Calculated properties

| Formula | Symmetry | Theory | Remark | Result |
|---|---|---|---|---|
| LuYCl6 | P312 | r2SCAN0 | - | net moment 0.0 μB per atom |
| Gd3Tm3AuBi2 | P-62m | DFT-r2SCAN | 4f moments left out | net moment 2.9 μB per atom |
| WCoSi | Ama2 | DFT-r2SCAN | the magnetic order is undecided | largest atomic moment 0.23 μB; magnetisation 0.05 T; size of the spin polarisation at Fermi level 1 %; lead of parallel spins over the best other order 1 meV per magnetic atom |
| WOsSi | Pnma | DFT-r2SCAN | - | net moment 0.0 μB per atom |
| ZrCuAl2 | R-3m | PBEsol, quasi-harmonic to first order | - | mean linear thermal expansion at 300 K by PBEsol 10.6 10⁻⁶/K; mean linear thermal expansion from 300 to 1000 K by PBEsol 11.4 10⁻⁶/K; mean Grüneisen parameter at 300 K by PBEsol 1.68; thermal pressure coefficient at 300 K by PBEsol 3.97 MPa/K |
| TlCrCl3 | C2/c | r2SCAN+U+rVV10 | - | net moment 0.0 μB per atom |
| Ca2ScAl3 | P63/mmc | DFT-r2SCAN | - | net moment 0.1 μB per atom |
| Rb3TlSn4 | Ama2 | DFT-PBE | - | energy of formation -0.2 eV per atom |